SrZnSi₂O₆ in R3̄, rhombohedral, lattice fixed to that of SrZnC₂O₆ by r2SCAN => hole effective mass m_h* harmonically averaged over directions 1.939 m0
Cs2MgCdAg2S4 in C222 by LDA (remark: doubtful) => hole effective mass m_h* harmonically averaged over directions 1.044 m0